Calculated properties

Rh1 Ti1 Zn1 [P-3m1], Nb_Ti, substituted fraction x = 1/12
functional: BEEF-vdW
remark: doubtful: it includes the strain energy of another functional's geometry
energy of substitution: 0.9 eV

ordered YTe0.5Se0.5 [R3m], neutral V_Y (site 2 of 2), vs. pure elements, 28 atoms/cell
functional: r2SCAN+SOC
remark: doubtful: it includes the strain energy of another functional's geometry
defect formation energy: 1.6 eV

Ca1 Ni2 O5(100) surface [Pmmn], slab thickness = 7.2 Å
functional: DFT (r2SCAN)
ionisation energy: 5.2 eV

Au4 Ca5 In1(101) surface [P4/mmm], slab thickness = 10.5 Å
functional: hybrid DFT (HSE06)
near-Fermi-level density of states (DOS, window half-width ≈ 0.2 eV): 0.502 states/eV per atom

rock-salt HfC [Fm-3m], Bi substituting for Hf, 1 in 16
functional: DFT (r2SCAN)
energy of substitution: 8.4 eV

MgLa2Y [C2/m], Sn substituting for Mg, 1 in 8
functional: PET-OMAD-S (machine-learned potential)
energy of substitution: -2.0 eV

ordered MoP0.75As1.25 [Cm], neutral O_i, simulation box of 36 atoms
functional: DFT (r2SCAN)
maximum host-atom displacement Δr_max: 0.455 Å

GeSi3C [R-3m]
functional: PET-OMat-S (machine-learned potential)
formation enthalpy: 0.4 eV atom⁻¹

CoTeBr [Pmmn]
functional: DFT (LDA)
calculated band gap: 0.0 eV

Cu1 Pd4 Sn1 [C2/m], neutral V_Pd (next to 2 Cu, 7 Pd and 3 Sn), simulation box of 36 atoms
functional: DFT (r2SCAN)
near-Fermi-level density of states (DOS, window half-width ≈ 0.4 eV): 0.419 states/eV per atom

Ba2 Cu1 Ge1 Si2 [Fmmm], neutral V_Si, vs. pure elements, 24 atoms/cell
functional: hybrid DFT (HSE06)
remark: doubtful: it includes the strain energy of another functional's geometry
defect formation energy: 2.0 eV

Fe2NiGa [P4/mmm]
functional: optB86b-vdW
near-Fermi-level density of states (DOS, window half-width ≈ 0.4 eV): 0.821 states/eV per atom
spin polarization near E_F: -39.52 %
largest local magnetic moment (spin contribution): 2.284 μB

Cr1 F2 Mn1 O2 [Cmmm]
functional: BEEF-vdW
magnetic moment: 1.2 μB/atom

Co1 Ir1 [I4_1/amd]
functional: PBEsol+SOC
magnetic moment: 0.4 μB/atom

D03 WTa3
functional: MS-PBEl
n(193 nm): 1.411

Ag1 Ca1 Se4 Sr1 Y1 [P2/m]
functional: DFT (r2SCAN)
direction-averaged hole mass m_h (harmonic mean): 0.590 m0
Voigt–Reuss–Hill shear modulus: 27.28 GPa
Hill-averaged Young's modulus: 70.38 GPa
ΔH_mix relative to Ca2YAgSe4 (P2/m) and Sr2YAgSe4 (P2/m): -11.48 meV atom⁻¹
Poisson's ratio ν_H in the Hill approximation: 0.290
longitudinal wave speed c_L in a polycrystal: 4.277 km/s

YCo2P2 [P4/nmm], (100) surface, 7.7 Å film
functional: DFT (r2SCAN)
surface energy: 1.5 J m⁻²

Fe1 Ga3 Mg2 [P6_3/mmc], neutral H_i, vs. pure elements, 36 atoms/cell
functional: SOGGA11
remark: doubtful: it includes the strain energy of another functional's geometry
defect formation energy: 0.2 eV

Y2Sc4Ge3O2 [I4/mmm], Si substituting for Ge (9-fold site), 16.7% Si
functional: hybrid DFT (HSE06)
near-Fermi-level density of states (DOS, window half-width ≈ 0.4 eV): 0.423 states/eV per atom

TiPtSi2 [Pmn21]
functional: MS-B86bl
remark: doubtful: it includes the strain energy of another functional's geometry
formation enthalpy: -0.6 eV atom⁻¹

Ca2 Co4 Ge3 P1 [P4mm]
functional: PBEsol+DMFT
max. long-lived d moment (PM state): 0.273 μB
max. instantaneous d moment: 1.394 μB

α-PbO2 [Pbcn], Nb_Pb, x_Nb = 25%
functional: vdW-DF3-opt1
remark: doubtful
calculated largest gap near E_F: 0.335 eV
expt.: undoped PbO2 (β, P42/mnm): optical gap = 1.7 eV

WN [Pm-3m], (110) surface, 9.6 Å film
functional: r2SCAN+SOC
surface energy: 3.5 J m⁻²

Br1 H1 S1 Sr1(11-20) surface [P6_3mc], slab thickness = 4.7 Å
functional: hybrid DFT (HSE06)
calculated minimum direct band gap: 4.821 eV